Calculated properties

We ran transition-state theory on RPBE with PBEsol's prefactor on an isolated Ru adatom on Ru(0001) with in-surface Zn at a concentration of 1/4 ML (remark: not checked against measurements; the added element's arrangement is assumed) and found that its hopping rate per path in the easiest direction at 25 °C is 3.9e-10 s⁻¹, its hopping rate per path in the easiest direction at 100 °C is 1e-05 s⁻¹, its hopping rate per path in the easiest direction at 250 °C is 1.1 s⁻¹ and its hopping rate per path in the easiest direction at 400 °C is 660 s⁻¹.
We ran transition-state theory on r²SCAN+rVV10 with PBEsol's prefactor on a single Mo atom adsorbed on a pseudomorphic Co bilayer on Cu(111) (remark: not checked against measurements; the added element's arrangement is assumed) and found that its hopping rate per path in the easiest direction at 25 °C is 1.6e+08 s⁻¹, its hopping rate per path in the easiest direction at 100 °C is 1.2e+09 s⁻¹, its hopping rate per path in the easiest direction at 250 °C is 1.2e+10 s⁻¹ and its hopping rate per path in the easiest direction at 400 °C is 4.2e+10 s⁻¹.